DFT results

SrAl2NbO6 in P4/mmm, No. 123 by DFT (PBE) → density of states within about 0.2 eV of the Fermi level 0.216 states/eV per atom
Ba2TiTaO6 in P4/mmm, No. 123, shear strain of +1.12% between the [100] and [001] directions by DFT (PBE) → density of states within about 0.2 eV of the Fermi level 0.237 states/eV per atom, energy relative to the unstrained cell 0.518 meV/atom, shear stress 1.080 GPa
ordered PtGe0.25Si0.75 in Pm, No. 6 by DFT (PBEsol) → density of states within about 0.2 eV of the Fermi level 0.245 states/eV per atom
Nb2Ru3Ag in R-3m, on the lattice of Nb2Co3Ag by MS2 → density of states within about 0.2 eV of the Fermi level 1.480 states/eV per atom
NaTiO3 in P4mm, No. 99 by r2SCAN+rVV10 → density of states within about 0.2 eV of the Fermi level 0.602 states/eV per atom
Mn2Co4GeSb in R-3m, No. 166, -3% biaxial strain in (0001), no Poisson relaxation by DFT (PBEsol) → density of states within about 0.2 eV of the Fermi level 0.657 states/eV per atom, spin polarisation near the Fermi level -26.37 %, largest spin moment on one atom 2.958 μB
AgAu2 in Cmcm, No. 63 by vdW-DF2 → density of states within about 0.2 eV of the Fermi level 0.274 states/eV per atom
VPt2Te6, two-dimensional (2D) nanosheet by vdW-DF-cx → density of states within about 0.2 eV of the Fermi level 0.572 states/eV per atom, spin polarisation near the Fermi level 68.69 %, largest spin moment on one atom 1.870 μB
L10 AuAg, +1% biaxial strain in (100), no Poisson relaxation by revTPSS → density of states within about 0.2 eV of the Fermi level 0.251 states/eV per atom, mean Fermi velocity 11.44 10⁵ m/s
NiMg in Pm-3m, No. 221 by DFT (PBEsol) → density of states within about 0.2 eV of the Fermi level 0.584 states/eV per atom
TaMoN2 in P-3m1, No. 164 by DFT (PBEsol) → density of states within about 0.2 eV of the Fermi level 0.399 states/eV per atom, mean Fermi velocity 6.056 10⁵ m/s
Ti2P in P-62m, No. 189 by DFT (PBEsol) → density of states within about 0.2 eV of the Fermi level 0.867 states/eV per atom
CrMoN2 in P-3m1 by rSCAN (remark: doubtful) → density of states within about 0.2 eV of the Fermi level 0.652 states/eV per atom, mean Fermi velocity 4.489 10⁵ m/s
InAlPSb in P3m1, -1% biaxial strain in the (10-10) plane by DFT (PBE) → density of states within about 0.2 eV of the Fermi level 0.079 states/eV per atom, energy relative to the unstrained cell 1.760 meV/atom, mean in-plane stress, positive in tension -1.019 GPa
ZrTaGe2Si2 in C2, No. 5 by DFT (r2SCAN) → density of states within about 0.2 eV of the Fermi level 0.239 states/eV per atom
NbO in Pm-3m, No. 221 by r2SCAN+rVV10 → density of states within about 0.2 eV of the Fermi level 0.331 states/eV per atom, shear modulus (Hill average) 161.3 GPa, Young's modulus (Hill average) 402.2 GPa, elastic constant C11 577.8 GPa, elastic constant C12 108.0 GPa, elastic constant C44 125.0 GPa
PtOS in P4/nmm, on the lattice of ZrOS by DFT (PBE) → density of states within about 0.2 eV of the Fermi level 0.636 states/eV per atom
Hf2NiCu in Amm2, +0.8% biaxial strain in the (010) plane by WC (remark: doubtful: the average over energy may be far from the value at the Fermi level itself, and can even change the other way) → density of states within about 0.2 eV of the Fermi level 0.969 states/eV per atom
hcp Cd in P63/mmc, No. 194 by DFT (PBE) → density of states within about 0.2 eV of the Fermi level 0.270 states/eV per atom, mean Fermi velocity 12.27 10⁵ m/s
Ag2B3 in P63/mmc, No. 194 by revPBE (remark: doubtful) → density of states within about 0.2 eV of the Fermi level 0.345 states/eV per atom
Y2Ti2O3S3 in P-4m2, No. 115 by DFT (PBE) → density of states within about 0.2 eV of the Fermi level 0.502 states/eV per atom, spin polarisation near the Fermi level -11.99 %, largest spin moment on one atom 0.259 μB
Zr7V in P-6m2, No. 187 by BLYP → density of states within about 0.2 eV of the Fermi level 0.988 states/eV per atom, spin polarisation near the Fermi level 6.32 %, largest spin moment on one atom 1.239 μB
ordered CdS0.5Se0.5 in P4/nmm, No. 129 by DFT (LDA) → density of states within about 0.2 eV of the Fermi level 0.218 states/eV per atom
WRu3 in R-3m, No. 166 by DFT (PBEsol) → density of states within about 0.2 eV of the Fermi level 1.446 states/eV per atom, mean Fermi velocity 3.227 10⁵ m/s